amorphous Ga-Zn mixed oxide with a molar Ga-to-Zn ratio of 1:2, Zn atom (bonded to 4 O at 1.89 to 2.02 Å) (the higher in coupling of 2 such), defect-free, quenched sample 7 | r²SCAN with semicore states (remark: such values missed their lab check; a learned potential made the glass) | ⁶⁷Zn quadrupolar coupling constant C_Q: 26.3 MHz
SiH₃SiH₂ adsorbed on the F-precovered (16.9 nm⁻²), Si-terminated (112) surface of tetragonal WSi₂, 1.24 nm² cell | optB88-vdW//rev-vdW-DF2 (remark: the same calculation in rev-vdW-DF2 missed its lab check on clean surfaces; the surface itself rearranges; the layer rearranges into a lower form than its reference; may include a further rebuilding of the surface) | formation energy relative to SiH₄(g) and H₂(g): 0.38 eV | weakening of adsorption relative to the clean surface (positive if weaker): 1.35 eV